Calculated properties

one Zn atom on a perfect, vacancy-free 1T-SnS2 ML sheet (freestanding); r²SCAN+rVV10 (remark: not checked against measurements; may not be converged); barrier to pass through the sheet from where it lands 3.59 eV
Pt adatom on freestanding 1H-MoS2 (monolayer) with a triple S-column vacancy around one ring; RPBE on r²SCAN+rVV10 geometries (remark: not checked against measurements; assumes that the spin changes freely; leaving the opening costs more); barrier to pass through the sheet from where it lands 1.10 eV
Ca/1H-MoSe2 monolayer with one upper-face Se monovacancy (one Ca atom, no substrate); RPBE on r²SCAN+rVV10 geometries (remark: not checked against measurements; assumes that the spin changes freely); barrier to pass through the sheet from where it lands (from above) 5.58 eV; barrier to pass through the sheet from where it lands (from below) 4.00 eV
Na adatom on free-standing 1L 1H-WS2 with a WS6 nanopore (one W and all six S bonded to it absent); r²SCAN+rVV10 (remark: not checked against measurements; may not be converged; the empty opening is metastable; assumes that the spin changes freely; leaving the opening costs more); barrier to pass through the sheet from where it lands 0.25 eV; barrier to pass through the sheet from its deepest site 0.38 eV
one Co atom on substrate-free monolayer 1H-MoSe2 with a Mo-centred vacancy including three of its first-shell Se atoms (cut from the top face); r²SCAN+rVV10 (remark: not checked against measurements; the atom falls into the opening, which then holds it; a hop in from further out wasn't calculated; leaving the opening costs more); barrier to pass through the sheet from where it lands (from above) 0.00 eV; barrier to pass through the sheet from where it lands (from below) 0.00 eV
single Rh atom on freestanding 1H-MoS2 monolayer with an S divacancy formed by removing the top and bottom S atoms of one column; RPBE on r²SCAN+rVV10 geometries (remark: not checked against measurements); barrier to pass through the sheet from where it lands 3.09 eV
one Cr atom on a free-standing octahedral (1T) HfSe2 monolayer missing one Se atom from its upper face; HSE06+rVV10 on r²SCAN+rVV10 geometries (remark: not checked against measurements; may not be converged; assumes that the spin changes freely); barrier to pass through the sheet from where it lands (from above) 1.50 eV; barrier to pass through the sheet from where it lands (from below) 0.65 eV
In adatom on freestanding O-doped divacancy graphene with 4 O atoms substituted at the vacancy edge; HSE06+rVV10 on r²SCAN+rVV10 geometries (remark: not checked against measurements); barrier to pass through the sheet from where it lands 3.00 eV
one In atom on unsupported 1T-PtSe2 monolayer with one missing Pt atom; RPBE on r²SCAN+rVV10 geometries (remark: not checked against measurements; may not be converged; a trap on the path costs more to leave; from below, a trap on the path costs more to leave; leaving the opening costs more); barrier to pass through the sheet from where it lands (from above) 0.95 eV; barrier to pass through the sheet from where it lands (from below) 1.43 eV
one Re atom on free-standing pristine monolayer 1H-WS2; r²SCAN+rVV10 (remark: not checked against measurements; a trap on the path costs more to leave; assumes that the spin changes freely); barrier to pass through the sheet from where it lands 2.15 eV
one Cu atom on a perfect, vacancy-free 1H-WSe2 ML sheet (freestanding); RPBE on r²SCAN+rVV10 geometries (remark: not checked against measurements); barrier to pass through the sheet from where it lands 2.67 eV
one Zn atom on free-standing monolayer 1T-TiS2 with two S vacancies, one in each face and as close as they can be; r²SCAN+rVV10 (remark: not checked against measurements; the empty opening is metastable); barrier to pass through the sheet from where it lands 0.95 eV